the gas-phase dissociative ionization e⁻ + VEt3(OH) → VEt2(OH) + C2H5⁺ + 2 e⁻ was studied in r²SCAN-D4//ωB97X-D3(BJ) (remark: not checked against measurements), where its thermochemical threshold at 0 K equals 10.34 eV. The band of the O-H stretch of OH bonded to Si (one mode per cell) at the reacting site before the step (O)2Hf(NEtMe)2* + H2O → (O)2Hf(NEtMe)(OH)* + HNEtMe (earlier: Hf(NEtMe)4 binds at O-H and loses NEtMe as HNEtMe, then the grafted group loses NEtMe as HNEtMe to another O-H) on SiO2 (amorphous, surface OH: 4.1 nm⁻²) (lateral cell size 1.5 nm²) was studied in r²SCAN+rVV10 (remark: not checked against measurements; one small patch, and a learned potential made the glass), where its IR band intensity per simulation cell (electric field along the surface normal) equals 33 km/mol. Ga_As defect near the interface between Al2O3 and As-terminated GaAs(001) (1.5 Å into the GaAs from interface 2, the lower As-terminated (001) face of GaAs against Al2O3, at a site bonded to 1 Al + 1 As + 2 Ga) was studied in HISS (remark: one site in one model; includes a wider rearrangement of the stack; the same calculation in HSE06 missed its lab check), where its ε(0/-1) − E_VBM, GaAs equals 0.83 eV. F⁻-induced scission of the Si-Cl bond of the halogen-etched Si model cluster Si(SiH3)3-Cl in water (6 additional explicit water molecules, 1 M etchant, associative mechanism) was studied in PBE0-D3(BJ)/SMD//B3LYP-D4 (remark: this method missed its lab check; no saddle was found, so a constrained structure stands in for it), where its ΔG‡(TS2) with respect to the separated reactants for Si–Cl bond scission at 25 °C equals -15.1 kJ/mol. wurtzite-structure Zn0.67Mg0.33O with 4.17% cation-site occupancy by silicon and 4.17% charge-compensating metal-site vacancies (no applied stress, one SQS realization with cell contents Zn28Mg16Si2O48, uniformly poled (one domain)) was studied in r²SCAN+rVV10, where its clamped-ion term e33^(0) equals -0.43 C/m², its ion-relaxation contribution to e33 equals 1.93 C/m² and its clamped-ion C33 equals 293 GPa. Within HSE06 on r²SCAN geometries, an In atom (bonded to 5 O; to 6 O without the defect; 2.80 Å from the defect) at an O vacancy (charge 0; the missing O was bonded to 3 In; nearest metals In at 1.5 Å, In at 1.9 Å, In at 2.7 Å, In at 2.8 Å and Zn at 2.9 Å) in amorphous In-Zn oxide (In:Zn = 5:1) (remark: such values missed their lab check, which had only other elements; a learned potential made the glass) is found to have a C_Q (e²qQ/h) of ¹¹⁵In of -233 MHz. Within PBEsol on r²SCAN geometries, an extra Ir atom in amorphous CaMgSi2O6 (Fermi level at mid-gap) (remark: not checked against measurements; a learned potential made the glass) is found to have a q of the most stable charge state of 1 e. A vacancy of B next to interstitial H in BN (space group F-43m) (charge +1, spin 3/2, about C3v symmetry, nucleus: B with 4 N at 1.53 to 1.57 Å, 1.53 Å from the atom with the most spin, mean of 3 alike) was studied in DFT-HSE06 (remark: a state with opposed spins is lower; not HSE06's ground state), where its ¹¹B quadrupolar coupling constant CQ equals 0.36 MHz, its EFG asymmetry parameter η equals 0.02, its local spin population from Voronoi analysis equals -0.005 electrons, its atomic s spin population ρs (PAW sphere) equals -0.005 electrons and its local p-channel spin population (PAW-sphere projection) equals -0.011 electrons.